Within DFT-HSE06, CaSr5 [P4/mmm, #123] is found to have a density of states within about 0.2 eV of the Fermi level of 1.013 states/eV per atom.